DFT results

r2SCAN run on Rh-Hg compound RhHg₂ (#123), r2SCAN lattice parameters and atomic positions finished: Fermi velocity averaged over the Fermi surface = 8.92 ×10⁵ m/s
LAK run on SrRu₂Ge₂ (strontium ruthenium germanide) (#139), r2SCAN lattice parameters and atomic positions finished: Fermi velocity averaged over the Fermi surface = 4.50 ×10⁵ m/s
HSE06 run on La-Zn-Sn compound LaZnSn (#194), r2SCAN lattice parameters and atomic positions finished: Fermi velocity averaged over the Fermi surface = 5.14 ×10⁵ m/s
r2SCAN run on YNiB₄ (yttrium nickel boride) (#139), r2SCAN lattice parameters and atomic positions finished: Fermi velocity averaged over the Fermi surface = 3.51 ×10⁵ m/s
r2SCAN run on Hf₂Ni₃Si₄ (hafnium nickel silicide) (#64), r²SCAN meta-GGA geometry, axes labelled b, c, a from longest to shortest finished: Fermi velocity averaged over the Fermi surface = 4.20 ×10⁵ m/s
r2SCAN run on ThSi2-type barium digermanide (#141), r2SCAN lattice parameters and atomic positions finished: Fermi velocity averaged over the Fermi surface = 4.93 ×10⁵ m/s
HSE06 run on LuAlB4 (Cmmm), r2SCAN structure, axes c < a < b finished: Fermi velocity averaged over the Fermi surface = 9.42 ×10⁵ m/s
HSE06 run on Zr-Pb-Sn compound Zr₅Pb₃Sn (#193), r2SCAN lattice parameters and atomic positions finished: Fermi velocity averaged over the Fermi surface = 4.58 ×10⁵ m/s
HSE06 run on Ca-Pt compound CaPt₅ (#191), r2SCAN lattice parameters and atomic positions finished: Fermi velocity averaged over the Fermi surface = 7.49 ×10⁵ m/s
LAK run on LiZrSe₂ (lithium zirconium selenide) (#164), r2SCAN lattice parameters and atomic positions (remark: the lattice has imaginary phonons at 295 K in one or more functionals) finished: Fermi velocity averaged over the Fermi surface = 5.81 ×10⁵ m/s
r2SCAN run on Y-Ag-Ga compound Y₃Ag₃Ga₈ (#71), structure optimized with r2SCAN, axes chosen so that c > b > a finished: Fermi velocity averaged over the Fermi surface = 6.09 ×10⁵ m/s
r2SCAN run on Pd3Bi (Pmma), r2SCAN structure, axes c < b < a finished: Fermi velocity averaged over the Fermi surface = 4.84 ×10⁵ m/s
LAK run on A15 Mo₃Ir, r2SCAN lattice parameters and atomic positions (remark: the lattice has imaginary phonons at 295 K in one or more functionals) finished: Fermi velocity averaged over the Fermi surface = 3.67 ×10⁵ m/s
LAK run on Ta₃Ge (tantalum germanide) (#82), r2SCAN lattice parameters and atomic positions finished: Fermi velocity averaged over the Fermi surface = 1.94 ×10⁵ m/s
HSE06 run on Nb-Be compound NbBe₁₂ (#139), r2SCAN lattice parameters and atomic positions finished: Fermi velocity averaged over the Fermi surface = 8.21 ×10⁵ m/s
LAK run on Ir₃Si (iridium silicide) (#140), r2SCAN lattice parameters and atomic positions finished: Fermi velocity averaged over the Fermi surface = 2.70 ×10⁵ m/s
PBEsol run on Hf-Al compound Hf₄Al₃ (#191), r2SCAN lattice parameters and atomic positions finished: Fermi velocity averaged over the Fermi surface = 5.15 ×10⁵ m/s
LAK run on LaNi₂AsN (#63), r²SCAN meta-GGA geometry, axes labelled b, c, a from longest to shortest finished: Fermi velocity averaged over the Fermi surface = 3.11 ×10⁵ m/s
HSE06 run on S-phase Al₂CuMg, r²SCAN meta-GGA geometry, axes labelled b, c, a from longest to shortest finished: Fermi velocity averaged over the Fermi surface = 11.7 ×10⁵ m/s
PBEsol run on Hf₄CuP (hafnium copper phosphide) (#124), r2SCAN lattice parameters and atomic positions finished: Fermi velocity averaged over the Fermi surface = 3.18 ×10⁵ m/s
HSE06 run on Hf3Ni7 (P-1), r2SCAN structure, axes a < b < c finished: Fermi velocity averaged over the Fermi surface = 3.12 ×10⁵ m/s
r2SCAN run on Hf₆NiSb₂ (hafnium nickel antimonide) (#189), r2SCAN lattice parameters and atomic positions finished: Fermi velocity averaged over the Fermi surface = 4.12 ×10⁵ m/s
r²SCAN + spin-orbit coupling run on Pd₅TlP (palladium thallium phosphide) (#123), r2SCAN lattice parameters and atomic positions finished: Fermi velocity averaged over the Fermi surface = 6.96 ×10⁵ m/s
HSE06 run on Ca₅Si₃ (calcium silicide) (#140), r2SCAN lattice parameters and atomic positions (remark: the structure isn't fully relaxed; its Fermi surface is small, so slight doping could change this greatly) finished: Fermi velocity averaged over the Fermi surface = 2.58 ×10⁵ m/s
HSE06 run on Ni₂Zn₃Si (nickel zinc silicide) (#227), r2SCAN lattice parameters and atomic positions finished: Fermi velocity averaged over the Fermi surface = 7.93 ×10⁵ m/s
LAK run on TaMoN (P4/nmm), r2SCAN structure (remark: the lattice has imaginary phonons at 295 K in one or more functionals) finished: Fermi velocity averaged over the Fermi surface = 8.16 ×10⁵ m/s
HSE06 run on LuCuAs₂ (lutetium copper arsenide) (#129), r2SCAN lattice parameters and atomic positions finished: Fermi velocity averaged over the Fermi surface = 13.6 ×10⁵ m/s
r²SCAN + spin-orbit coupling run on YIr₃B₂ (yttrium iridium boride) (#191), r2SCAN lattice parameters and atomic positions finished: Fermi velocity averaged over the Fermi surface = 5.55 ×10⁵ m/s
PBEsol run on Ni-Zr-Al compound Ni₂ZrAl (#225), r2SCAN lattice parameters and atomic positions (remark: the lattice has imaginary phonons at 295 K in one or more functionals) finished: Fermi velocity averaged over the Fermi surface = 3.85 ×10⁵ m/s
r2SCAN run on Nb5Pt3O (P63/mcm), r2SCAN structure finished: Fermi velocity averaged over the Fermi surface = 3.19 ×10⁵ m/s
HSE06 run on Sr-Zn compound SrZn₅ (#62), relaxed using the r2SCAN functional, b the shortest axis and a the longest finished: Fermi velocity averaged over the Fermi surface = 6.29 ×10⁵ m/s
LAK run on Ca₂Pd₃Ge (calcium palladium germanide) (#166), r2SCAN lattice parameters and atomic positions finished: Fermi velocity averaged over the Fermi surface = 7.27 ×10⁵ m/s